Simulation summary

When vacancy-mediated Cd diffusion in ZrN [Fm3̄m, no. 225] (on N's site, paired with a vacancy of N, rich limits set by the pure elements or spontaneous vacancies, ignoring other compounds) is calculated with PBEsol on r2SCAN geometries (remark: the same calculation in r2SCAN missed its lab check; diffusion in real samples may be far faster), the Zr-rich activation energy for diffusion via equilibrium vacancies is 3.36 eV and the N-rich activation energy for diffusion via equilibrium vacancies is 6.33 eV.
We ran PBEsol on r2SCAN geometries on vacancy-mediated La diffusion in Nb [Im3̄m, no. 229] (on Nb's site, paired with a vacancy of Nb) (remark: the same calculation in r2SCAN missed its lab check on differences between solutes) and found that its Ea for diffusion, equilibrium cv is 3.04 eV and its Q at fixed vacancy concentration is 0.18 eV.